Computed values

ZrPtGa intermetallic (P6̄2c), (0001) face, Pt-terminated, with 3 Ga beneath and, on the other side, Zr₃Pt-terminated, with Pt beneath
functional: r2SCAN
γ_avg: 1.99 J/m²
mean tensile surface stress averaged over in-plane directions: 1.2 N/m

ordered Mg₀.₂₅Hg₀.₇₅Te (P4̄3m), (210) face, terminated by half a plane of Hg, with half a plane of Te, Mg (out of MgHg) and 2 Te beneath and, on the other side, terminated by Hg (out of MgHg), with half a plane of Te, half a plane of Hg and 2 Te beneath
functional: r2SCAN+rVV10
γ_avg: 0.29 J/m²
mean tensile surface stress averaged over in-plane directions: 0.3 N/m

Zr3AuIn2 (P4/mmm), (100) surface, ending in 3 Zr over AuIn2 and, on the other side, ending in AuIn2 over 3 Zr
functional: r2SCAN
γ_avg: 1.72 J/m²
mean tensile surface stress averaged over in-plane directions: 1.1 N/m

TaNi₄Pd intermetallic (F4̄3m), (111) face, Pd-terminated, with Ni beneath and, on the other side, terminated by 3 Ni, with Ta beneath
functional: r2SCAN
γ_avg: 2.55 J/m²
mean tensile surface stress averaged over in-plane directions: 2.4 N/m